CaAl2Te3S (No. 160) by DFT-r2SCAN → ρ 3.85 g cm⁻³, cohesive energy (E_coh) 3.79 eV atom⁻¹
Cs6Ga13Ge13As8 (No. 216) by DFT-r2SCAN → K_0 52 GPa
cubic Laves phase LaPt2 by DFT-r2SCAN → ρ 14.69 g cm⁻³, cohesive energy (E_coh) 6.25 eV atom⁻¹, density of states at the Fermi level 0.302 per eV per atom
Fe6GaAl (130) surface (No. 65) by DFT-r2SCAN → E_ads(H) from r2SCAN -1.00 eV, E_ads(Cl) from r2SCAN -2.13 eV, E_ads(H) − E_ads(Cl) (r2SCAN) 1.13 eV
CsMgScSe3 (No. 63) by r²SCAN+rVV10 → ΔH_f -1.72 eV atom⁻¹
Ba4Sm2Cu5NbO14 (P4/mbm), (001) surface by DFT-r2SCAN → surface energy σ 1.34 J/m2
Cs4KVWO4F8 (No. 25) by DFT-r2SCAN → ρ 4.54 g cm⁻³, E_hull (compound itself excluded from the hull) 23 meV atom⁻¹, cohesive energy (E_coh) 4.72 eV atom⁻¹
Ag2BeSnO4 (I-4) by DD-r²SCANH with spin-orbit coupling → excess of the smallest direct bandgap over the fundamental bandgap at the DD-r2SCANH level 0.20 eV
ZnInO(BO3) (No. 62) by r²SCAN+rVV10 → modulus of rigidity (G) 59 GPa, Young's modulus of elasticity 156 GPa
Ti2MoFe (111) surface (No. 225) by DFT-r2SCAN → surface energy σ 2.41 J/m2
Mg7Co2O9 (No. 12) by DFT-HSE06 → calculated minimum direct energy gap 4.50 eV, ρ 4.27 g cm⁻³, E_hull (compound itself excluded from the hull) 3 meV atom⁻¹
KTlIn6Ga4O16 (P2/m) by DFT-r2SCAN → ρ 6.96 g cm⁻³, E_hull (compound itself excluded from the hull) 46 meV atom⁻¹, cohesive energy (E_coh) 4.48 eV atom⁻¹
EuBe3O4 (No. 190) by DFT-r2SCAN → K_0 150 GPa
TlCu4S3 (103) surface (No. 123) by DFT-r2SCAN (remark: perhaps lowered by a distortion) → surface energy σ 0.23 J/m2
NdMg35B72 (No. 191) by DFT-r2SCAN (remark: 4f moments left out) → net magnetic moment μ 0.00 Bohr magnetons per atom
Li4Cd2As2S (No. 164) by r²SCAN+rVV10 → net magnetic moment μ 0.00 Bohr magnetons per atom
Ti3Ta3Ru8Sn2 (No. 221) by r²SCAN+rVV10 → modulus of rigidity (G) 80 GPa, Young's modulus of elasticity 216 GPa
Li3Ti3W5Os5Ir3Si8 (021) surface (No. 38) by DFT-r2SCAN → surface energy σ 2.14 J/m2
Tl3InZr2O10 (No. 11), start: r²SCAN by GW (G0W0 from r²SCAN) → calculated band-gap energy 1.84 eV
IrTa8Si16N32 (No. 38) by DFT-r2SCAN → ΔH_f -1.07 eV atom⁻¹
Cu2Hg5Ti4Te6S2 (No. 164) by DFT-r2SCAN (remark: the magnetic order is undecided) → largest local moment 0.84 Bohr magnetons, μ_0M 0.00 T, Fermi-level spin polarization magnitude 46 %, energy of the lowest non-ferromagnetic order relative to the ferromagnetic state -1.3 meV per magnetic atom
Zn5Ni24VO30 (100) surface (No. 12) by r²SCAN+U → surface energy σ 1.71 J/m2
LaGa4Ge2 (C2) by DFT-r2SCAN → net magnetic moment μ 0.00 Bohr magnetons per atom
RbSc7Ta2B16O2 (R-3m) by r²SCAN+rVV10 → area fraction of the dominant facet family in the Wulff shape 77 %, elongation of the Wulff shape 1, formation energy of a 5-nanometer particle -1.039 eV atom⁻¹